Calculated properties

crystal  space group  theory  computed band gap [eV]
SnGeS2  Pmc21  GW (G0W0@PBE)  1.19